Computed values

Within r2SCAN, K2MgPd2O6 (C2/m) is found to have a mean atoms-in-molecules (AIM) charge on K of 0.85 e, a mean atoms-in-molecules (AIM) charge on Mg of 1.75 e, a mean atoms-in-molecules (AIM) charge on Pd of 1.44 e and a mean atoms-in-molecules (AIM) charge on O of -1.06 e.

V4ZnAlN2 (P-6m2) was studied in r2SCAN, where its mean atoms-in-molecules (AIM) charge on V equals 1.04 e, its mean atoms-in-molecules (AIM) charge on Zn equals -0.54 e, its mean atoms-in-molecules (AIM) charge on Al equals -0.17 e and its mean atoms-in-molecules (AIM) charge on N equals -1.72 e.

PtAu2Ga6 (No. 71) was studied in r2SCAN, where its mean atoms-in-molecules (AIM) charge on Pt equals -1.37 e, its mean atoms-in-molecules (AIM) charge on Au equals -1.15 e and its mean atoms-in-molecules (AIM) charge on Ga equals 0.61 e.

C8H8N6NiS2 (No. 14) was studied in r2SCAN+rVV10, where its mean atoms-in-molecules (AIM) charge on Ni equals 1.21 e, its mean atoms-in-molecules (AIM) charge on C equals 0.61 e, its mean atoms-in-molecules (AIM) charge on N equals -1.35 e, its mean atoms-in-molecules (AIM) charge on H equals 0.21 e and its mean atoms-in-molecules (AIM) charge on S equals 0.17 e.

Rb2NbCl5F (I4mm) was studied in r2SCAN+rVV10, where its mean atoms-in-molecules (AIM) charge on Rb equals 0.88 e, its mean atoms-in-molecules (AIM) charge on Nb equals 2.31 e, its mean atoms-in-molecules (AIM) charge on Cl equals -0.68 e and its mean atoms-in-molecules (AIM) charge on F equals -0.68 e.

Within r2SCAN+rVV10, CsRh5Te8 (No. 12) is found to have a mean atoms-in-molecules (AIM) charge on Cs of 0.76 e, a mean atoms-in-molecules (AIM) charge on Rh of -0.15 e and a mean atoms-in-molecules (AIM) charge on Te of 0.00 e.

Within r2SCAN, Yb3Pd4 (No. 148) is found to have a mean atoms-in-molecules (AIM) charge on Yb of 1.43 e and a mean atoms-in-molecules (AIM) charge on Pd of -1.07 e.

Ca3AuSn3Bi2 (P-62m) was studied in r2SCAN+rVV10, where its mean atoms-in-molecules (AIM) charge on Ca equals 1.40 e, its mean atoms-in-molecules (AIM) charge on Au equals -1.17 e, its mean atoms-in-molecules (AIM) charge on Sn equals -0.22 e and its mean atoms-in-molecules (AIM) charge on Bi equals -1.18 e.